Simulation summary

Formula	Space group	Theory	Remark	Energy of mixing from ZrN and ZrAs in the Fm-3m structure [meV/atom]
Zr4AsN3	Pm-3m, #221	DFT-r2SCAN	doubtful: the cell and its end members may not have kept one structure	510.3